| crystal | symmetry | system | method | net magnetic moment [μB per atom] | measured |
|---|---|---|---|---|---|
| MnSe | Fm-3m, cubic | (001) slab, thickness t = 5.1 Å | LDA | 2.03 | - |
| Fe3Ge | Pm-3m | - | WC | 1.58 | saturation moment per atom 1.65 μB (cubic L1_2 (ε1), 0 K) |
| PdNi2 | Immm, orthorhombic | - | PBEsol | 0.55 | - |
| TiRuO4 | Cmmm, orthorhombic | (010) slab, thickness t = 10.0 Å | PBE | 0.26 | - |